Calculated properties

| Formula | Space group | System | Method | Remark | Result |
|---|---|---|---|---|---|
| ZrSc3N4 | No. 221 | - | r²SCAN | - | magnetization M 0.00 μ_B/atom |
| Re2Rb4O9 | No. 4 | - | r²SCAN0 | - | static ε_r 6.0 |
| Hf4Zn4Cd2Ba7O21 | No. 119 | - | r²SCAN | - | r2SCAN high-frequency relative permittivity 4.00 |
| Ba2SrNi3O9 | R-3c | - | r²SCAN+U+rVV10 | - | atomic volume 12.2 Å³/atom |
| InOs3Y2 | No. 166 | gap: HSE06, wavelength: 365, period: 100, width: 30, height: 150 | r²SCAN, with independent particles | - | film RI at 365 nm 2.73; k (film, λ = 365 nm) 2.64 |
| Cu2TlAsS4 | No. 40 | - | HSE | - | atomic volume 22.6 Å³/atom |
| TiGe2 | Cmcm | spin-orbit: if heavy | anisotropic Eliashberg theory in r²SCAN | - | anisotropic Eliashberg Tc with the r2SCAN functional (incl. SOC correction, if any) 0.0 K |
| Nb5Ba3O14N | No. 8 | - | r²SCANh | - | magnetization M 0.00 μ_B/atom |
| Be5Se4S | No. 160 | - | HSE | - | theoretical smallest direct gap 4.59 eV |
| In2HgMg | No. 123 | - | r²SCAN+rVV10 | with spin-orbit coupling | decomposition energy ΔE_d (compound minus competing phases) 75 meV per atom |
| KCaLaO2F4 | No. 8 | - | GGA-PBEsol | - | magnetization M 0.00 μ_B/atom |
| Fe17Tb2C | No. 12 | - | r²SCAN | - | G-modulus 80 GPa; Young's modulus (Y) 202 GPa |